Simulation summary

We ran PET-OMAD-S (machine-learned potential) on ordered Sc0.6In0.4N (space group R-3m) and found that its V/N is 11.7 A^3/atom.
When ordered Sn0.5Ge0.5 (space group P-6m2) is calculated with GFN1-xTB (tight binding), the V/N is 28.3 A^3/atom.
When FeMg3S8 (space group R-3) (-4.5% biaxial strain in the (11-20) plane) is calculated with PET-OMat-S (machine-learned potential), the energy relative to the unstrained structure is 36.09 meV/atom and the mean in-plane normal stress in the tension-positive convention is -7.819 GPa.
We ran LDA on CaGe2 (space group P6/mmm) and found that its N(E) within ~0.2 eV of E_F is 0.381 states/eV per atom and its average electron speed at the Fermi level is 7.827 10⁵ m/s.